rearranged form of amorphous SiO2 with free OH, after adsorbing 5.5 HF per nm², removal of one surface atom as H2O(g), 1.45 nm² cell / r2SCAN+rVV10 (remark: not checked against measurements; a rebuilt layer, which a real surface needn't reach; an upper bound; one patch of a glass that a learned potential made) / removal energy (at the easiest site found, with any ligands taken from the surface) 0.46 eV
amorphous InGaZnO4, In atom (with a share of the trapped electrons; neighbours O at 2.09 and 2.35 Å; nearest metal Zn at 2.77 Å; 1.39 Å from the defect) at an O vacancy (charge 0; the missing O was bonded to 2 In and 2 Zn; nearest metals In at 1.4 Å, Zn at 1.8 Å, In at 2.4 Å, Zn at 2.8 Å and In at 3.8 Å) / HSE06 ΔSCF on r2SCAN geometries (remark: not checked against measurements; a learned potential made the glass) / core-level In 3d binding-energy shift (relative to its element's mean in the defect-free film) -0.25 eV
bare m-HfO2(001) surface, C atom (bonded to 3 H and O) of intact adsorbed MeOH, coverage = 0.95/nm2 / PBEsol ΔSCF on r2SCAN+rVV10 geometries (remark: its lab check passed, but had no case like this; the surface is metastable, as it has a lower form; at best metastable, as a reacted form is lower) / core-level C 1s binding energy (from the vacuum level of the adsorbate-free surface, calibrated to one measured line) 292.40 eV
reaction Ru(CH2CHCHCH2)(PhEt)* + O* → Ru(cyclo[C(CHCH3)CHCHCHCHCH])(CH2CHCHCH2)* + OH* on Ru(10-11), PhEt: ethylbenzene / rev-vdW-DF2 (remark: the barrier may be far too high, as the path may not begin at the reactant's lowest pose) / C-H distance in the transition state (breaking bond) 1.41 Å / H-O distance in the transition state (forming bond) 1.20 Å / magnitude of the transition state's imaginary frequency (rigid slab) 1338 cm-1 / net Bader charge on the adsorbate in the transition state -1.42 e / zero-point correction to the forward barrier -0.19 eV
CoCp2 adsorbed on hydroxylated monoclinic ZrO2(-111), with 4.5 bridging OH per nm², coverage 0.75 per nm², intact / ωB97M-V//r2SCAN+rVV10 (remark: not checked against measurements) / adsorption energy (negative if bound) -0.98 eV
Si, nearest-neighbor H_{i}–V_{Si} pair, q = -1, S = 1, approx. C3v / PBEsol on HSE06 geometries (remark: such values missed their lab check; the ground state is unsure; not corrected for spin contamination) / zero-field splitting D (spin-spin part only) 575 MHz / size of the zero-field splitting E (spin-spin part only) 0.00 MHz